crystal	system	functional	result
the transition state of the gas-phase protolysis SiHF2CH3 + HF → SiHF3 + CH4	singlet path	ωB97X-D3(BJ)	Si-C distance (breaking bond) 2.06 angstrom; bond order (Mayer) of the Si–C bond undergoing cleavage 0.72; H-F distance (breaking bond) 1.22 angstrom; bond order (Mayer) of the H–F bond undergoing cleavage 0.36; incipient Si–F bond distance 1.90 angstrom; Mayer bond order of the incipient Si···F bond 0.58
second intermediate in the aqueous cleavage of the Si-C bond of SiF3-CH2Cl (a cluster model of a low-k film, as made or after a plasma) by water	3 further explicit waters, in pure water, associative path; at this point: adduct	B3LYP-D4/C-PCM	length of the Si–C bond to the leaving group 1.895 angstrom; Si–O distance to the incoming group 1.690 angstrom; angle θ between the newly formed bond and the bond to the leaving group (LG) 121 degrees